First-principles data

[r2SCAN] VNb9 (P4/mmm): ρ = 8.397 g/cm3, average nearest-neighbor distance = 2.826 Å, unit-cell parameter a = 3.282 Å, lattice parameter c = 16.29 Å, average V-site bond length (8 nearest neighbors) = 2.771 Å
[PBEsol] SbNO (I212121, #24), -4.5% [001] uniaxial strain: calculated bandgap = 1.02 eV
[WC] Sc2YLaO6 (P4/mmm, #123) (remark: doubtful: it includes the strain energy of another functional's geometry): enthalpy of formation = -3.30 eV per atom
[MACE-MPA-0 (machine-learned potential)] NaCuMnSe2 (Cm), -1.6% biaxial strain in the (001) plane: energy relative to the unstrained structure = 2.735 meV/atom, mean in-plane normal stress in the tension-positive convention = -1.296 GPa
[optB88-vdW] Ni12AlP3 (P4/mmm): density of electronic states g(E) within roughly 0.4 eV on either side of the Fermi level = 0.758 states/eV per atom
[PET-OMAD-S (machine-learned potential)] ZnCsP (P-6m2, #187), -1.6% [1-100] uniaxial strain: atomic volume = 27.0 Å3/atom
[B3LYP] Cd3PbSeTe3 (Pmm2, #25), +0.5% biaxial strain parallel to (001): calculated minimum direct band gap = 2.582 eV
[rMS-RPBEl] AlIn3N3P (P3m1, #156) (remark: doubtful: it includes the strain energy of another functional's geometry): enthalpy of formation = 0.02 eV per atom
[PBEsol] Pd4ZrW2Ge2Si2 (Immm, #71): enthalpy of formation = -0.40 eV per atom
[HSE06] BaSr2Cu4 (Immm): density of electronic states g(E) within roughly 0.2 eV on either side of the Fermi level = 0.426 states/eV per atom
[HLE17] orthorhombic lanthanum tantalate (remark: doubtful): hole effective mass (harmonic mean over directions) = 3.146 m₀
[PBEsol+D3(BJ)] AlGa3N3P (Ima2, #46) (remark: doubtful: it includes the strain energy of another functional's geometry): enthalpy of formation = -0.48 eV per atom